Simulation summary

Formula & Functional & Total energy per atom referenced to the wurtzite (B4) structure [meV atom⁻¹] \\
\hline
B1 gallium mononitride & GFN1-xTB (tight binding) & 382.5 \\